First-principles data

Q: What does DFT (r2SCAN) give for a Zn atom (bonded to 4 O; to 5 O without the defect; 2.46 Å from the defect) at interstitial H (charge -1; as a hydroxyl; nearest metals Zn at 2.5 Å, In at 2.6 Å, Ga at 2.6 Å, Zn at 2.6 Å and Zn at 2.7 Å) in amorphous In-Ga-Zn-O (In:Ga:Zn = 2:1:2) (remark: not checked against measurements; a learned potential made the glass; it may ionize in a larger cell; metals trap two of the electrons, and in HSE06 such forms are almost never as stable as charge +1; without the cell's charged background, about 0.2 eV higher per unit of positive charge; with the core hole its sign may differ)?
A: The initial-state zinc 1s core-electron binding energy minus its mean value in the film without defects is -0.09 eV and the initial-state ΔBE(Zn 1s) vs. the same atom without the defect is -0.05 eV.

Q: What does DFT (r2SCAN) give for a Zn atom (bonded to 4 O; to 3 O without the defect; 3.89 Å from the defect) at interstitial H (charge -1; as H on metal; nearest metals Ga at 1.6 Å, Ga at 2.0 Å, In at 2.6 Å, Zn at 3.5 Å and Zn at 3.5 Å) in amorphous InGaZnO4 cooled from the melt at 270 K/ps (remark: not checked against measurements; a learned potential made the glass; usually not the lowest form at this charge; without the cell's charged background, about 0.2 eV higher per unit of positive charge; with the core hole its sign may differ)?
A: The initial-state zinc 1s core-electron binding energy minus its mean value in the film without defects is 0.11 eV and the initial-state ΔBE(Zn 1s) vs. the same atom without the defect is -0.54 eV.

Q: What does DFT (r2SCAN) give for a Zn atom (bonded to 4 O; 2.50 Å from the defect) at interstitial H (charge +1; as a hydroxyl; nearest metals Zn at 2.4 Å, Zn at 2.5 Å, Zn at 2.6 Å, In at 2.7 Å and Zn at 2.8 Å) in amorphous In-Zn-O with In:Zn = 1:3 (remark: not checked against measurements; a learned potential made the glass; includes a lasting rearrangement of the glass; without the cell's charged background, about 0.2 eV higher per unit of positive charge; with the core hole its sign may differ)?
A: The initial-state zinc 1s core-electron binding energy minus its mean value in the film without defects is -0.03 eV and the initial-state ΔBE(Zn 1s) vs. the same atom without the defect is 0.28 eV.

Q: What does DFT (r2SCAN) give for a Zn atom (bonded to 4 O; 3.50 Å from the defect) at interstitial H (charge -1; as H on metal; nearest metals In at 1.8 Å, Ga at 2.4 Å, Zn at 2.6 Å, Zn at 2.7 Å and Ga at 3.3 Å) in amorphous In-Ga-Zn-O (In:Ga:Zn = 1:1:4) (remark: not checked against measurements; a learned potential made the glass; usually not the lowest form at this charge; without the cell's charged background, about 0.2 eV higher per unit of positive charge; with the core hole its sign may differ)?
A: The initial-state zinc 1s core-electron binding energy minus its mean value in the film without defects is -0.50 eV and the initial-state ΔBE(Zn 1s) vs. the same atom without the defect is -0.07 eV.

Task: estimate the DFT (r2SCAN) result for a Zn atom (bonded to 4 O; 3.78 Å from the defect) at interstitial H (charge -1; as a hydroxyl; nearest metals Zn at 2.3 Å, Zn at 2.4 Å, Ga at 2.5 Å, Ga at 2.6 Å and In at 2.6 Å) in amorphous In-Ga-Zn-O (In:Ga:Zn = 3:1:1) (remark: not checked against measurements; a learned potential made the glass; it may ionize in a larger cell; metals trap two of the electrons, and in HSE06 such forms are almost never as stable as charge +1; without the cell's charged background, about 0.2 eV higher per unit of positive charge; with the core hole its sign may differ).
Answer: initial-state zinc 1s core-electron binding energy minus its mean value in the film without defects 0.10 eV and initial-state ΔBE(Zn 1s) vs. the same atom without the defect 0.13 eV

Q: What does DFT (r2SCAN) give for a Zn atom (bonded to 4 O; 3.59 Å from the defect) at an O vacancy (charge +2; the missing O was bonded to 1 In and 3 Zn; nearest metals Zn at 2.0 Å, Zn at 2.0 Å, Zn at 2.3 Å, In at 2.7 Å and In at 3.3 Å) in amorphous In-Zn-O with In:Zn = 2:1 (remark: not checked against measurements; a learned potential made the glass; without the cell's charged background, about 0.2 eV higher per unit of positive charge; with the core hole its sign may differ)?
A: The initial-state zinc 1s core-electron binding energy minus its mean value in the film without defects is 0.04 eV and the initial-state ΔBE(Zn 1s) vs. the same atom without the defect is 0.06 eV.

Task: estimate the DFT (r2SCAN) result for a Zn atom (with a share of the trapped electrons; neighbours O at 1.95, 1.99 and 2.07 Å; nearest metal In at 2.67 Å; 1.75 Å from the defect) at an O vacancy holding one H (charge -1; as H on metal; the missing O was bonded to 3 Ga; nearest metals In at 1.6 Å, Zn at 1.7 Å, In at 2.6 Å, Ga at 2.7 Å and Zn at 3.9 Å) in amorphous In-Ga-Zn oxide (In:Ga:Zn = 1:2:1) (remark: not checked against measurements; a learned potential made the glass; metals trap two of the electrons, and in HSE06 such forms are almost never as stable as charge +1; without the cell's charged background, about 0.2 eV higher per unit of positive charge; with the core hole its sign may differ).
Answer: initial-state zinc 1s core-electron binding energy minus its mean value in the film without defects 0.61 eV and initial-state ΔBE(Zn 1s) vs. the same atom without the defect 0.27 eV

Task: estimate the DFT (r2SCAN) result for a Zn atom (bonded to 4 O and 1 H; to 4 O without the defect; 2.05 Å from the defect) at interstitial H (charge -1; as H on metal; nearest metals Ga at 1.6 Å, Zn at 2.0 Å, Ga at 2.6 Å, Ga at 2.9 Å and Ga at 3.0 Å) in amorphous In-Ga-Zn oxide (In:Ga:Zn = 1:3:2) (remark: not checked against measurements; a learned potential made the glass; usually not the lowest form at this charge; without the cell's charged background, about 0.2 eV higher per unit of positive charge; with the core hole its sign may differ).
Answer: initial-state zinc 1s core-electron binding energy minus its mean value in the film without defects -0.26 eV and initial-state ΔBE(Zn 1s) vs. the same atom without the defect 0.10 eV